formula; system; theory; remark; net reaction energy with reactants and products at infinite separation [eV]
amorphous HfO2 surface bearing 6.7 OH groups per nm²; "reaction O-H* + HfCpCl3 → O-Hf(C5H5)Cl2* + HCl (HfCpCl3 = trichloro(cyclopentadienyl)hafnium) at a full inhibitor layer of aniline (bound by aniline + OH* → C6H6N* + H2O; 4.2 per nm²), cell footprint 1.19 nm²"; r²SCAN+rVV10; "not checked against measurements; one patch of a glass that a learned potential made"; 2.27